First-principles data

- the reaction Ru(CH2CHCHCH2)(PhEt)* → Ru(CH2CHCHCH2)* + PhEt* on Ru(0001) precovered with 3.8 NH per nm², 1.59 nm² cell, PhEt: ethylbenzene: rev-vdW-DF2 (remark: this method missed its lab check on clean surfaces' barriers; the clean surface was searched harder than the layer; the top lies below the separated reactants or products) ΔE$_{TS}$ relative to the clean surface (gas-phase reference for both) 1.15 eV
- reaction Ir(acac)(CO)2* + O* → Ir(CH3C(O)CC(CH3)O)(CO)2* + OH* on Ir(111) precovered with 5.0 O per nm², 1.61 nm² cell, acac: acetylacetonate: optB88-vdW//rev-vdW-DF2 (remark: the same calculation in rev-vdW-DF2 missed its lab check on clean surfaces' barriers; the clean surface's cell may differ in width) ΔE$_{TS}$ relative to the clean surface (gas-phase reference for both) 1.04 eV
- surface reaction HCOOH(ads) → HCO(ads) + OH(ads) on CO-covered Rh(111) (6.0 CO per nm²), 1.01 nm² surface supercell: rev-vdW-DF2 (remark: this method missed its lab check on clean surfaces' barriers; the barrier may be too high, as the path starts above the reactants' lowest state; the clean surface's value is doubtful) ΔE$_{TS}$ relative to the clean surface (gas-phase reference for both) 0.00 eV
- dissociation of adsorbed MoCl$_2$ into adsorbed MoCl and Cl on C-precovered Mo(110) (5.3 C atoms per nm²), 1.12 nm² surface supercell: rev-vdW-DF2 (remark: this method missed its lab check on clean surfaces' barriers; the layer has a lower arrangement that the search missed; the layer rearranges into a higher form than its reference, and a lower one may exist) ΔE$_{TS}$ relative to the clean surface (gas-phase reference for both) -0.36 eV